Calculated properties

monoclinic hafnium oxide [No. 14], technetium at the hafnium position, overall spin moment 1 μB when the defect charge is -2, 0 μB when it is -3 by DD-r2SCAN + one-dimensional multiphonon theory with HSE06 coupling (remark: one charge is never the lowest (negative U); a lower electronic state was found; the carrier changes its orbital on the way; one vibration describes it poorly; such values missed their lab check badly, and real capture can be far faster) → direct multiphonon capture cross-section at 300 K (electron capture at charge -2) 3.3e-21 cm²
4H-SiC [P63mc], P on C's site next to a vacancy of Si, on the hexagonal site of C and the quasi-cubic site of Si, net spin 1 μB at charge -2 and 0 μB at charge -3, in a metastable form at charge -3 by HSE06 + one-dimensional multiphonon theory (remark: the same atoms are lower as another defect; such values missed their lab check badly, and real capture can be far faster) → direct multiphonon capture cross-section at 300 K (electron capture at charge -2) 6.5e-19 cm², direct multiphonon capture cross-section at 150 K (electron capture at charge -2) 6.5e-20 cm², direct multiphonon capture cross-section at 450 K (electron capture at charge -2) 1.7e-18 cm², direct multiphonon capture coefficient at 300 K (electron capture at charge -2) 1.3e-11 cm³/s, activation energy of the capture cross-section near 300 K (electron capture at charge -2) 0.07 eV
wurtzite gallium nitride, Co_Ga defect, net spin 4 μB at charge 0 and 3 μB at charge -1 by HSE06 + one-dimensional multiphonon theory (remark: from an extrapolated curve; other routes probably dominate; such values missed their lab check badly, and real capture can be far faster) → direct multiphonon capture cross-section at 300 K (hole capture at charge -1) 3.5e-19 cm², direct multiphonon capture cross-section at 150 K (hole capture at charge -1) 3.9e-19 cm², direct multiphonon capture cross-section at 450 K (hole capture at charge -1) 5.6e-19 cm², direct multiphonon capture coefficient at 300 K (hole capture at charge -1) 3.5e-12 cm³/s, activation energy of the capture cross-section near 300 K (hole capture at charge -1) 0.02 eV